DFT (LDA) run on Ga3AlP2As2(11-20) [R3m], 9.8 Å film finished: ionization energy = 5.29 eV